First-principles data

decomposition of adsorbed cyclo[CH(SiCl)CHCHCHCH] into the adsorbates cyclo[CH(Si)CHCHCHCH] and Cl on ScSi(010) terminated by Sc and Si (unit cell with c < a < b); rev-vdW-DF2; Cl-Si distance in the transition state (breaking bond) 2.62 Å; magnitude of the transition state's imaginary frequency (rigid slab) 76 cm-1; net Bader charge on the adsorbate in the transition state -1.16 e; zero-point correction to the forward barrier -0.01 eV
the reaction SiH2Cl2* → SiH2Cl* + Cl* on Si-terminated NiSi2(111) precovered with 7.8 CO per nm², 1.15 nm² cell; rev-vdW-DF2 (remark: the layer has a lower arrangement that the search missed; counts from the reactant's rearranged layer; the top may be too high, as its layer is in a higher form than the reactant's; the layer is metastable); Cl-Si distance in the transition state (breaking bond) 2.17 Å; magnitude of the transition state's imaginary frequency (rigid slab) 148 cm-1; net Bader charge on the adsorbate in the transition state -0.21 e; zero-point correction to the forward barrier -0.06 eV